Computed values

We ran DFT-PBEsol on Hf2Ag in I4/mmm and found that its density of states within about 0.2 eV of the Fermi level is 0.418 states/eV per atom, its mean Fermi velocity is 4.717 10⁵ m/s, its Drude plasma energy (mean over directions) is 3.755 eV, its Drude plasma energy (in the basal plane) is 3.703 eV, its Drude plasma energy (along c) is 3.857 eV and its resistivity times mean free path, ρλ (mean over directions) is 18.70 10⁻¹⁶ Ω m².
We ran DFT (LDA) on fcc Ta and found that its density of states within about 0.2 eV of the Fermi level is 1.220 states/eV per atom and its mean Fermi velocity is 5.739 10⁵ m/s.
When SiGe in P63/mmc is calculated with GFN1-xTB (tight binding), the density of states within about 0.2 eV of the Fermi level is 0.468 states/eV per atom, the mean Fermi velocity is 6.437 10⁵ m/s and the energy relative to the P21 structure is 381.7 meV/atom.
When rhombohedral Zr₄CN₃ in R3̄m (under biaxial strain of +0.75% in the (101̄0) plane) is calculated with DFT-PBEsol, the density of states within about 0.2 eV of the Fermi level is 0.300 states/eV per atom, the energy relative to the unstrained cell is 2.068 meV/atom and the mean in-plane stress, positive in tension is 3.767 GPa.
We ran DFT-PBEsol on an ultrathin sheet of HfMo₂Se₅Te and found that its density of states within about 0.2 eV of the Fermi level is 0.258 states/eV per atom.
We ran DFT-PBE on rhombohedral ordered W₀.₇₅Mo₀.₂₅ in R3̄m (under biaxial strain of -1% in the (0001) plane) and found that its density of states within about 0.2 eV of the Fermi level is 0.492 states/eV per atom, its mean Fermi velocity is 7.633 10⁵ m/s, its energy relative to the unstrained cell is 5.279 meV/atom and its mean in-plane stress, positive in tension is -5.083 GPa.
When monoclinic Ti-W compound TiW in P2₁/m (under biaxial strain of +0.5% in the (001) plane) is calculated with DFT (LDA), the density of states within about 0.2 eV of the Fermi level is 1.173 states/eV per atom, the mean Fermi velocity is 3.406 10⁵ m/s, the energy relative to the unstrained cell is 0.583 meV/atom and the mean in-plane stress, positive in tension is 1.372 GPa.
We ran DFT-PBE on Sn2SbTaO6 in P4/mmm (at 8 GPa) and found that its density of states within about 0.2 eV of the Fermi level is 0.238 states/eV per atom.